PET-OMat-S (machine-learned potential) run on V₃NiSi₄ (R3) finished: G_VRH = 78.82 GPa, modulus of elasticity (Hill average) = 204.5 GPa, elastic constant C11 = 280.4 GPa, elastic constant C12 = 116.0 GPa, elastic constant C13 = 115.5 GPa, elastic constant C33 = 257.4 GPa
optB88-vdW run on cubic BiGaO₃ finished: E_f = -1.55 eV atom⁻¹
WC run on RbBiO2 (R-3m) finished: conduction-band effective mass = 0.31 m_e
DFT-PBE run on In₃ScAl₂N₆ (P31m), -2.4% uniaxial strain parallel to [11-20] finished: calculated direct band gap = 1.148 eV
SCAN run on NiSi (P6₃/mmc) finished: density of electronic states g(E) within roughly 0.2 eV on either side of the Fermi level = 0.418 states/eV per atom, mean Fermi speed = 7.502 10⁵ m/s
DFT-PBEsol run on Cd₂ZnS₂Se (P3m1), (0001)-plane biaxial strain: +1.5% finished: reciprocal of the direction-averaged inverse hole effective mass = 0.293 m_e, strain energy = 2.763 meV/atom, average in-plane stress (tensile positive) = 1.402 GPa
DFT-PBE run on MgZnSSe (P3m1), +1% biaxial strain in the (0001) plane (remark: without LO-TO splitting) finished: top zone-centre optical mode = 329 1/cm
PET-OMAD-S (machine-learned potential) run on NiAuMg2 (P4/mmm), -0.5% biaxial strain in the (110) plane (remark: doubtful: it relaxed to a cell whose proportions differ from the given one's by over 8%) finished: volume = 15.4 Å^3/atom
DFT-PBEsol run on spinel MgTi₂O₄, (001)-plane biaxial strain: -1.6% finished: volume = 10.6 Å^3/atom
PBE+D3(BJ) run on Ga₂AlAs₃ (R3) finished: volume = 23.3 Å^3/atom
DFT-r2SCAN run on InSn (P6₃/mmc) finished: elastic constant C13 = 39.50 GPa, elastic constant C33 = 65.41 GPa, elastic constant C44 = 12.75 GPa, VRH Poisson's ratio = 0.390, longitudinal sound velocity vl (polycrystalline) = 2.989 km s⁻¹, transverse acoustic velocity vT in polycrystalline form = 1.270 km s⁻¹
rev-vdW-DF2 run on CuBiNCl (R3m) finished: E_f = 0.11 eV atom⁻¹
DFT-r2SCAN run on Sc₂InN₃ (P-3m1), -1% uniaxial strain parallel to [0001] finished: lowest zone-centre optic mode frequency (negative when imaginary) = 127.3 1/cm, average high-frequency dielectric constant = 8.359, zero-frequency electronic refractive index (directional average) = 2.891, refractive index difference ne − no = -0.068
DFT-PBEsol run on NaCrO₂ (C2/m), external pressure of 4 GPa finished: net magnetic moment μ = 0.00 μB per atom
SevenNet-0 (machine-learned potential) run on CuZn3Sn2 (Pmm2), +0.5% biaxial strain in the (100) plane finished: volume = 19.5 Å^3/atom
rev-vdW-DF2 run on GeSb₂S₄ (R3m), (0001)-plane biaxial strain: +1.5% finished: strain energy = 2.904 meV/atom, average in-plane stress (tensile positive) = 1.401 GPa